DFT results

Formula; System; Theory; Remark; Result
amorphous In-Ga oxide (In:Ga = 1:2); "O atom (of a hydroxyl; neighbours In at 2.16 Å (which has 6 O), In at 2.20 Å (5 O), Ga at 2.26 Å (6 O); H at 0.989 Å; 0.99 Å from the defect) at interstitial H (charge +1; as a hydroxyl; nearest metals Ga at 2.3 Å, In at 2.5 Å, In at 2.5 Å, Ga at 2.7 Å and Ga at 2.9 Å), 1 eV broadening, energy scale calibrated to ZnO's measured peak"; LAK with a full core hole on r²SCAN geometries; "such values missed their lab check; a learned potential made the glass"; "rising-edge energy at 0.25 Mb in the O K-edge absorption spectrum 533.31 eV; O K-edge XAS intensity-weighted average energy (IWAE, 528–548 eV) 539.38 eV; photon energy of the 1st of 2 absorption maxima at the oxygen K edge 537.4 eV; energy position of oxygen K-edge XANES peak 2 of 2 540.2 eV"
non-crystalline In-Zn oxide of metal composition In:Zn = 2:1; "O atom (neighbours Zn at 1.99 Å (which has 4 O), In at 2.09 Å (6 O), In at 2.11 Å (4 O), In at 2.22 Å (6 O); 3.51 Å from the defect) at an O vacancy (charge 0; the missing O was bonded to 3 In; nearest metals In at 1.7 Å, In at 2.1 Å, In at 3.4 Å, In at 3.6 Å and In at 3.8 Å), broadening = 1 eV, energy calibrated to expt. ZnO peak"; LAK with a full core hole on r²SCAN geometries; "such values missed their lab check; a learned potential made the glass; it may ionize in a larger cell"; "rising-edge energy at 0.25 Mb in the O K-edge absorption spectrum 532.21 eV; O K-edge XAS intensity-weighted average energy (IWAE, 528–548 eV) 538.60 eV; photon energy of the 1st of 3 absorption maxima at the oxygen K edge 535.5 eV; energy position of oxygen K-edge XANES peak 2 of 3 539.5 eV; energy of the 3rd of 3 absorption maxima at the oxygen K edge 541.8 eV"
amorphous InGaZnO4 of low density (5.53 g/cm³); "O atom (of a hydroxyl; neighbours Ga at 1.90 Å (which has 5 O), Zn at 2.10 Å (4 O), Zn at 2.13 Å (4 O); H at 0.993 Å; 0.99 Å from the defect) at interstitial H (charge +1; as a hydroxyl; nearest metals Ga at 2.3 Å, Zn at 2.4 Å, Zn at 2.5 Å, Zn at 2.5 Å and Ga at 2.9 Å), 1 eV broadening, energy scale calibrated to ZnO's measured peak"; r²SCAN with half a core hole; "such values missed their lab check; a learned potential made the glass"; "rising-edge energy at 0.25 Mb in the O K-edge absorption spectrum 534.95 eV; O K-edge XAS intensity-weighted average energy (IWAE, 528–548 eV) 540.33 eV; position of the only O K-edge absorption peak 539.2 eV"
amorphous In-Zn oxide (In:Zn = 5:1); O atom (neighbours Zn at 2.01 Å (which has 4 O), In at 2.09 Å (6 O), In at 2.13 Å (6 O), In at 2.35 Å (6 O)), defect-free, quenched sample 1, 1 eV broadening, energy scale calibrated to ZnO's measured peak; r²SCAN with half a core hole; "such values missed their lab check; a learned potential made the glass"; "rising-edge energy at 0.25 Mb in the O K-edge absorption spectrum 531.81 eV; O K-edge XAS intensity-weighted average energy (IWAE, 528–548 eV) 538.27 eV; photon energy of the 1st of 2 absorption maxima at the oxygen K edge 533.6 eV; energy position of oxygen K-edge XANES peak 2 of 2 538.2 eV"
non-crystalline Ga-Zn oxide of metal composition Ga:Zn = 1:5; O atom (neighbours Ga at 1.84 Å (which has 4 O), Zn at 1.90 Å (4 O), Zn at 1.98 Å (4 O)), defect-free, melt-quenched sample 2, broadened by 1 eV, energy scale aligned to the experimental peak of ZnO; LAK with a full core hole on r²SCAN geometries; "such values missed their lab check; a learned potential made the glass"; "rising-edge energy at 0.25 Mb in the O K-edge absorption spectrum 532.02 eV; O K-edge XAS intensity-weighted average energy (IWAE, 528–548 eV) 538.29 eV; photon energy of the 1st of 3 absorption maxima at the oxygen K edge 533.7 eV; energy position of oxygen K-edge XANES peak 2 of 3 537.0 eV; energy of the 3rd of 3 absorption maxima at the oxygen K edge 539.5 eV"
non-crystalline Ga-Zn oxide of metal composition Ga:Zn = 1:1; "O atom (neighbours Ga at 1.82 Å (which has 4 O), Zn at 1.89 Å (3 O), Ga at 1.89 Å (4 O); 2.89 Å from the defect) at an O vacancy (charge +2; the missing O was bonded to 2 Ga and 2 Zn; nearest metals Ga at 1.9 Å, Zn at 2.2 Å, Zn at 2.3 Å, Ga at 3.3 Å and Zn at 3.6 Å), broadening = 1 eV, energy calibrated to expt. ZnO peak"; r²SCAN with half a core hole; "such values missed their lab check; a learned potential made the glass; includes a lasting rearrangement of the glass"; "rising-edge energy at 0.25 Mb in the O K-edge absorption spectrum 532.40 eV; O K-edge XAS intensity-weighted average energy (IWAE, 528–548 eV) 539.22 eV; position of the only O K-edge absorption peak 537.2 eV"
non-crystalline In–Ga–Zn oxide with [In]:[Ga]:[Zn] = 1:1:2; O atom (neighbours Ga at 1.85 Å (which has 5 O), In at 2.10 Å (5 O), In at 2.15 Å (6 O), Zn at 2.38 Å (5 O)), defect-free, melt-quenched sample 5, broadened by 1 eV, energy scale aligned to the experimental peak of ZnO; r²SCAN with half a core hole; "such values missed their lab check; a learned potential made the glass"; "rising-edge energy at 0.25 Mb in the O K-edge absorption spectrum 532.07 eV; O K-edge XAS intensity-weighted average energy (IWAE, 528–548 eV) 538.75 eV; photon energy of the 1st of 2 absorption maxima at the oxygen K edge 537.3 eV; energy position of oxygen K-edge XANES peak 2 of 2 539.2 eV"
non-crystalline Ga-Zn oxide of metal composition Ga:Zn = 5:1; "O atom (neighbours Ga at 1.87 Å (which has 4 O), Ga at 1.91 Å (4 O), Ga at 1.93 Å (4 O); 1.81 Å from the defect) at an O vacancy (charge +2; the missing O was bonded to 2 Ga and 2 Zn; nearest metals Ga at 2.2 Å, Ga at 2.4 Å, Zn at 2.5 Å, Zn at 2.7 Å and Ga at 3.0 Å), broadening = 1 eV, energy calibrated to expt. ZnO peak"; r²SCAN with half a core hole; "such values missed their lab check; a learned potential made the glass; includes a lasting rearrangement of the glass"; "rising-edge energy at 0.25 Mb in the O K-edge absorption spectrum 533.24 eV; O K-edge XAS intensity-weighted average energy (IWAE, 528–548 eV) 538.85 eV; photon energy of the 1st of 2 absorption maxima at the oxygen K edge 535.2 eV; energy position of oxygen K-edge XANES peak 2 of 2 537.8 eV"